r2SCAN meta-GGA predicts that ZrSnS2Se2 (Cm) has a shortest Sn–X distance (X in the first shell) of 2.608 angstrom and a longest center-to-vertex distance in the Sn coordination polyhedron of 2.720 angstrom. r2SCAN meta-GGA gives Cd$_{2}$Sn$_{2}$PSb$_{3}$ (#5) a shortest Sn–X distance (X in the first shell) of 2.564 angstrom and a longest center-to-vertex distance in the Sn coordination polyhedron of 2.842 angstrom.